First-principles data

Compound	Space group	Case	Method	Electron affinity [eV]	experiment
alpha-cristobalite germanium dioxide(001) slab	P41212	5.5 Å film	PBE	6.11	-
BiS3Sb	C2/m	two-dimensional (2D) nanosheet, 2 layers	PBE+D3(BJ)	4.95	-
ordered Mg0.5Zn0.5O(11-20) slab	P3m1	9.8 Å film	PBEsol	3.71	-
AlAs (aluminum arsenide)	-	(110) surface, 6.1 Å film	PBEsol	5.16	AlAs (F-43m): electron affinity 3.5 eV (approximate value)